| formula | space group | system | theory | remark | result |
|---|---|---|---|---|---|
| V0.5Al0.5B2 | P6/mmm | random alloy | r2SCAN | - | mean first-shell distance R for V–B pairs 2.33 Å; mean first-shell distance R for Al–B pairs 2.33 Å |
| LiTlHPO3 | No. 5 | S at the O position, 4c site (0.15, 0.56, 0.59), in equilibrium with the host's decomposition products | r2SCAN+rVV10 with HSE06 band edges | further charges may be stable | defect formation energy at mid-gap 0.83 eV |